At the PBE+D3(BJ) level, TiSnS4 in P2/m shows a lowest ω_opt(Γ) (< 0 if imaginary) of -84.79 cm⁻¹.